Calculated properties

AgBaBr6 in R-3m was studied in DFT-LDA, where its density of states within about 0.2 eV of the Fermi energy equals 0.359 states/eV per atom.
Hf4N in Pm-3m was studied in HSE06 hybrid DFT, where its density of states within about 0.2 eV of the Fermi energy equals 0.769 states/eV per atom.
MgMoIr2 in P4/mmm was studied in WC, where its density of states within about 0.2 eV of the Fermi energy equals 0.596 states/eV per atom and its mean carrier speed at the Fermi energy equals 5.684 10⁵ m/s.
Hf2GaSb3 in P-4m2 (at 1.5 GPa) was studied in HISS, where its density of states within about 0.2 eV of the Fermi energy equals 0.269 states/eV per atom.
Within DFT-LDA, Zr4CN2O in P2/m is found to have a density of states within about 0.2 eV of the Fermi energy of 0.298 states/eV per atom.
Zn2AuMg in P4/mmm was studied in HISS, where its density of states within about 0.2 eV of the Fermi energy equals 0.258 states/eV per atom and its mean carrier speed at the Fermi energy equals 13.07 10⁵ m/s.
TiNbC2 in P4/mmm was studied in r2SCAN-L, where its density of states within about 0.2 eV of the Fermi energy equals 0.326 states/eV per atom and its mean carrier speed at the Fermi energy equals 6.207 10⁵ m/s.
Within r2SCAN+D3(BJ), TaSn2Se4Te2 in C2/m is found to have a density of states within about 0.2 eV of the Fermi energy of 0.314 states/eV per atom.
Fe2LaGe2 in I4/mmm was studied in HSE06 hybrid DFT, where its density of states within about 0.2 eV of the Fermi energy equals 0.318 states/eV per atom.
PdOsAs in F-43m was studied in optB88-vdW, where its density of states within about 0.2 eV of the Fermi energy equals 0.470 states/eV per atom and its mean carrier speed at the Fermi energy equals 6.716 10⁵ m/s.
Ni2Ge in P63/mmc (-1% biaxial strain in the (11-20) plane) was studied in DFT-LDA, where its density of states within about 0.2 eV of the Fermi energy equals 0.598 states/eV per atom.
HfNb in P21/m was studied in HSE06 hybrid DFT, where its density of states within about 0.2 eV of the Fermi energy equals 1.088 states/eV per atom and its mean carrier speed at the Fermi energy equals 3.035 10⁵ m/s.
Within HSE06 hybrid DFT, MnIn in P6/mmm (+2% uniaxial strain along [11-20], other dimensions held) is found to have a density of states within about 0.2 eV of the Fermi energy of 0.436 states/eV per atom, a DOS spin polarization near E_F of -24.40 %, a max. atomic spin moment m_s of 4.311 μ_B, an E(ε) − E(0) of 2.371 meV per atom and a longitudinal stress in uniaxial tension (+) or compression (−) of 1.485 GPa.
AgAuZr2 in Cmmm (on the lattice of Zr2AuZn) was studied in MS-PBEl, where its density of states within about 0.2 eV of the Fermi energy equals 0.920 states/eV per atom and its mean carrier speed at the Fermi energy equals 5.247 10⁵ m/s.
Cu2HgPbS4 in I-42m was studied in optB86b-vdW, where its density of states within about 0.2 eV of the Fermi energy equals 0.336 states/eV per atom.
Within DFT (PBEsol), TbSF in P4/nmm is found to have a density of states within about 0.2 eV of the Fermi energy of 2.360 states/eV per atom, a DOS spin polarization near E_F of -100 % and a max. atomic spin moment m_s of 5.795 μ_B.
Within r2SCAN meta-GGA, AlVNb2N2 in Imm2 (remark: doubtful: the average over energy may be far from the value at the Fermi level itself, and can even change the other way) is found to have a density of states within about 0.2 eV of the Fermi energy of 0.576 states/eV per atom.
CoVO3 in R-3 was studied in DFT (PBEsol), where its density of states within about 0.2 eV of the Fermi energy equals 0.603 states/eV per atom, its DOS spin polarization near E_F equals -99.92 % and its max. atomic spin moment m_s equals 2.260 μ_B.
Within OFR2, Ni4MgSb in F-43m is found to have a density of states within about 0.2 eV of the Fermi energy of 0.895 states/eV per atom.
BiAgCd in P63mc was studied in mBEEF, where its density of states within about 0.2 eV of the Fermi energy equals 0.359 states/eV per atom.
AlNiAs in F-43m was studied in LDA (VWN), where its density of states within about 0.2 eV of the Fermi energy equals 0.242 states/eV per atom and its mean carrier speed at the Fermi energy equals 6.052 10⁵ m/s.
Within r2SCAN meta-GGA, ZnTiMg in P4/nmm (on the lattice of MgHfZn) is found to have a density of states within about 0.2 eV of the Fermi energy of 0.660 states/eV per atom, a Drude plasma energy ħω_p averaged over directions of 3.669 eV, a bare in-plane plasma frequency ω_p,ab of 4.162 eV, a Drude ħω_p (c-axis component) of 2.399 eV, a ⟨ρλ⟩ (orientational average) of 15.57 10⁻¹⁶ Ω m² and a ρλ figure of merit for basal-plane transport of 12.40 10⁻¹⁶ Ω m².
Within WC, SnPdSb in F-43m is found to have a density of states within about 0.2 eV of the Fermi energy of 0.601 states/eV per atom and a mean carrier speed at the Fermi energy of 7.312 10⁵ m/s.
TaSe2 in R-3m (+2% biaxial strain in the (0001) plane) was studied in HISS, where its density of states within about 0.2 eV of the Fermi energy equals 0.494 states/eV per atom and its mean carrier speed at the Fermi energy equals 5.684 10⁵ m/s.